Simulation summary

Calculations on barium pernitride in I4/mmm with DFT-r2SCAN yield a Drude plasma frequency of 0.63 eV, a root mean square (RMS) electron velocity on the Fermi surface of 1.96 ×10⁵ m/s, a ρλ of 290 ×10⁻¹⁶ Ω m², a smallest principal plasma frequency of 0.45 eV, a maximum plasma frequency of 0.88 eV and a resistivity scaling figure of merit ρλ for the best axis of 176 ×10⁻¹⁶ Ω m². Calculations on Co2Pd2AsP in P4mm with DFT-r2SCAN yield a Drude plasma frequency of 2.53 eV, a root mean square (RMS) electron velocity on the Fermi surface of 3.92 ×10⁵ m/s, a ρλ of 33.6 ×10⁻¹⁶ Ω m², a smallest principal plasma frequency of 2.47 eV, a maximum plasma frequency of 2.57 eV and a resistivity scaling figure of merit ρλ for the best axis of 31.8 ×10⁻¹⁶ Ω m². With DFT-r2SCAN, we obtain for Sr₂Pd₆Si in R3̄m a Drude plasma frequency of 3.38 eV, a root mean square (RMS) electron velocity on the Fermi surface of 6.04 ×10⁵ m/s, a ρλ of 28.0 ×10⁻¹⁶ Ω m², a smallest principal plasma frequency of 3.32 eV, a maximum plasma frequency of 3.50 eV and a resistivity scaling figure of merit ρλ for the best axis of 26.7 ×10⁻¹⁶ Ω m². Calculations on K₂BaYF₈ in I4̄m2 with DFT-r2SCAN yield a Drude plasma frequency of 0.30 eV, a root mean square (RMS) electron velocity on the Fermi surface of 0.35 ×10⁵ m/s, a ρλ of 204 ×10⁻¹⁶ Ω m², a smallest principal plasma frequency of 0.29 eV, a maximum plasma frequency of 0.33 eV and a resistivity scaling figure of merit ρλ for the best axis of 196 ×10⁻¹⁶ Ω m². Calculations on Hf₂AuB₂ in Cmmm with DFT-r2SCAN yield a Drude plasma frequency of 5.60 eV, a root mean square (RMS) electron velocity on the Fermi surface of 6.74 ×10⁵ m/s, a ρλ of 11.0 ×10⁻¹⁶ Ω m², a smallest principal plasma frequency of 4.88 eV, a maximum plasma frequency of 5.95 eV and a resistivity scaling figure of merit ρλ for the best axis of 9.82 ×10⁻¹⁶ Ω m². Calculations on MgMo₄Rh₅ in P4/mmm with DFT-r2SCAN yield a Drude plasma frequency of 6.19 eV, a root mean square (RMS) electron velocity on the Fermi surface of 6.25 ×10⁵ m/s, a ρλ of 8.38 ×10⁻¹⁶ Ω m², a smallest principal plasma frequency of 4.64 eV, a maximum plasma frequency of 6.83 eV and a resistivity scaling figure of merit ρλ for the best axis of 6.95 ×10⁻¹⁶ Ω m². Calculations on BaCaGa₂ in Pnma with DFT-r2SCAN yield a Drude plasma frequency of 1.20 eV, a root mean square (RMS) electron velocity on the Fermi surface of 2.47 ×10⁵ m/s, a ρλ of 93.8 ×10⁻¹⁶ Ω m², a smallest principal plasma frequency of 1.02 eV, a maximum plasma frequency of 1.27 eV and a resistivity scaling figure of merit ρλ for the best axis of 81.2 ×10⁻¹⁶ Ω m². Calculations on SrCrMnP₂ in I4̄m2 with DFT-r2SCAN yield a Drude plasma frequency of 2.14 eV, a root mean square (RMS) electron velocity on the Fermi surface of 3.75 ×10⁵ m/s, a ρλ of 40.5 ×10⁻¹⁶ Ω m², a smallest principal plasma frequency of 0.75 eV, a maximum plasma frequency of 2.56 eV and a resistivity scaling figure of merit ρλ for the best axis of 28.3 ×10⁻¹⁶ Ω m². With DFT-r2SCAN, we obtain for Ti₂W₂C₃ in C2/m a Drude plasma frequency of 4.10 eV, a root mean square (RMS) electron velocity on the Fermi surface of 4.75 ×10⁵ m/s, a ρλ of 14.8 ×10⁻¹⁶ Ω m², a smallest principal plasma frequency of 3.31 eV, a maximum plasma frequency of 4.53 eV and a resistivity scaling figure of merit ρλ for the best axis of 12.4 ×10⁻¹⁶ Ω m². Calculations on V4FeRu in P4/mmm with DFT-r2SCAN yield a Drude plasma frequency of 4.17 eV, a root mean square (RMS) electron velocity on the Fermi surface of 3.40 ×10⁵ m/s, a ρλ of 11.0 ×10⁻¹⁶ Ω m², a smallest principal plasma frequency of 3.55 eV, a maximum plasma frequency of 4.44 eV and a resistivity scaling figure of merit ρλ for the best axis of 9.65 ×10⁻¹⁶ Ω m². Calculations on La₂Pd₃CuSn₄ in P4̄m2 with DFT-r2SCAN yield a Drude plasma frequency of 4.78 eV, a root mean square (RMS) electron velocity on the Fermi surface of 6.74 ×10⁵ m/s, a ρλ of 14.9 ×10⁻¹⁶ Ω m², a smallest principal plasma frequency of 3.93 eV, a maximum plasma frequency of 5.15 eV and a resistivity scaling figure of merit ρλ for the best axis of 12.8 ×10⁻¹⁶ Ω m². With DFT-r2SCAN, we obtain for FeNiSi₂ in Cm a Drude plasma frequency of 2.69 eV, a root mean square (RMS) electron velocity on the Fermi surface of 4.74 ×10⁵ m/s, a ρλ of 34.8 ×10⁻¹⁶ Ω m², a smallest principal plasma frequency of 1.58 eV, a maximum plasma frequency of 3.27 eV and a resistivity scaling figure of merit ρλ for the best axis of 25.2 ×10⁻¹⁶ Ω m². Calculations on Sc₄GeCl₆ in Pbam with r2SCAN+rVV10 yield a Drude plasma frequency of 1.80 eV, a root mean square (RMS) electron velocity on the Fermi surface of 2.94 ×10⁵ m/s, a ρλ of 47.6 ×10⁻¹⁶ Ω m², a smallest principal plasma frequency of 0.45 eV, a maximum plasma frequency of 3.05 eV and a resistivity scaling figure of merit ρλ for the best axis of 16.9 ×10⁻¹⁶ Ω m². Calculations on ScZr₃Mn₈ in Cm with DFT-r2SCAN yield a Drude plasma frequency of 2.04 eV, a root mean square (RMS) electron velocity on the Fermi surface of 1.97 ×10⁵ m/s, a ρλ of 24.9 ×10⁻¹⁶ Ω m², a smallest principal plasma frequency of 1.68 eV, a maximum plasma frequency of 2.38 eV and a resistivity scaling figure of merit ρλ for the best axis of 19.0 ×10⁻¹⁶ Ω m². Calculations on Mg₂PdCuGe₂ in Ibam with DFT-r2SCAN yield a Drude plasma frequency of 5.30 eV, a root mean square (RMS) electron velocity on the Fermi surface of 7.03 ×10⁵ m/s, a ρλ of 12.8 ×10⁻¹⁶ Ω m², a smallest principal plasma frequency of 4.89 eV, a maximum plasma frequency of 5.59 eV and a resistivity scaling figure of merit ρλ for the best axis of 11.6 ×10⁻¹⁶ Ω m². With r2SCAN+rVV10, we obtain for La₄Rh₃Bi₈ in P4̄m2 a Drude plasma frequency of 3.32 eV, a root mean square (RMS) electron velocity on the Fermi surface of 4.08 ×10⁵ m/s, a ρλ of 20.8 ×10⁻¹⁶ Ω m², a smallest principal plasma frequency of 1.22 eV, a maximum plasma frequency of 3.98 eV and a resistivity scaling figure of merit ρλ for the best axis of 14.8 ×10⁻¹⁶ Ω m². Calculations on Pd₉Au₂Bi₄ in P3̄m1 with DFT-r2SCAN yield a Drude plasma frequency of 4.73 eV, a root mean square (RMS) electron velocity on the Fermi surface of 7.20 ×10⁵ m/s, a ρλ of 16.3 ×10⁻¹⁶ Ω m², a smallest principal plasma frequency of 3.40 eV, a maximum plasma frequency of 5.27 eV and a resistivity scaling figure of merit ρλ for the best axis of 13.1 ×10⁻¹⁶ Ω m². Calculations on WMoNi₁₄ in P4/mmm with DFT-r2SCAN yield a Drude plasma frequency of 2.54 eV, a root mean square (RMS) electron velocity on the Fermi surface of 1.83 ×10⁵ m/s, a ρλ of 17.2 ×10⁻¹⁶ Ω m², a smallest principal plasma frequency of 1.87 eV, a maximum plasma frequency of 2.82 eV and a resistivity scaling figure of merit ρλ for the best axis of 14.6 ×10⁻¹⁶ Ω m². With DFT-r2SCAN, we obtain for Y₂Ir₄CuP₃ in P4̄m2 a Drude plasma frequency of 3.30 eV, a root mean square (RMS) electron velocity on the Fermi surface of 4.75 ×10⁵ m/s, a ρλ of 22.6 ×10⁻¹⁶ Ω m², a smallest principal plasma frequency of 2.27 eV, a maximum plasma frequency of 3.71 eV and a resistivity scaling figure of merit ρλ for the best axis of 17.9 ×10⁻¹⁶ Ω m². Calculations on La₃ZnSn in C2/m with DFT-r2SCAN yield a Drude plasma frequency of 2.15 eV, a root mean square (RMS) electron velocity on the Fermi surface of 2.76 ×10⁵ m/s, a ρλ of 31.0 ×10⁻¹⁶ Ω m², a smallest principal plasma frequency of 1.87 eV, a maximum plasma frequency of 2.42 eV and a resistivity scaling figure of merit ρλ for the best axis of 24.6 ×10⁻¹⁶ Ω m². With DFT-r2SCAN, we obtain for W₂FeNi₆ in C2/m a Drude plasma frequency of 2.29 eV, a root mean square (RMS) electron velocity on the Fermi surface of 1.63 ×10⁵ m/s, a ρλ of 17.0 ×10⁻¹⁶ Ω m², a smallest principal plasma frequency of 1.99 eV, a maximum plasma frequency of 2.57 eV and a resistivity scaling figure of merit ρλ for the best axis of 13.4 ×10⁻¹⁶ Ω m². With DFT-r2SCAN, we obtain for La4AgAu3 in Pm a Drude plasma frequency of 2.45 eV, a root mean square (RMS) electron velocity on the Fermi surface of 3.10 ×10⁵ m/s, a ρλ of 28.4 ×10⁻¹⁶ Ω m², a smallest principal plasma frequency of 2.19 eV, a maximum plasma frequency of 2.64 eV and a resistivity scaling figure of merit ρλ for the best axis of 24.2 ×10⁻¹⁶ Ω m². With DFT-r2SCAN, we obtain for Ca₃AgIn₃Sn₂ in P6̄2m a Drude plasma frequency of 3.19 eV, a root mean square (RMS) electron velocity on the Fermi surface of 7.03 ×10⁵ m/s, a ρλ of 35.6 ×10⁻¹⁶ Ω m², a smallest principal plasma frequency of 3.05 eV, a maximum plasma frequency of 3.45 eV and a resistivity scaling figure of merit ρλ for the best axis of 27.8 ×10⁻¹⁶ Ω m². Calculations on CaSc₃Pt₈ in R3m with DFT-r2SCAN yield a Drude plasma frequency of 3.37 eV, a root mean square (RMS) electron velocity on the Fermi surface of 3.74 ×10⁵ m/s, a ρλ of 17.7 ×10⁻¹⁶ Ω m², a smallest principal plasma frequency of 3.32 eV, a maximum plasma frequency of 3.47 eV and a resistivity scaling figure of merit ρλ for the best axis of 16.7 ×10⁻¹⁶ Ω m².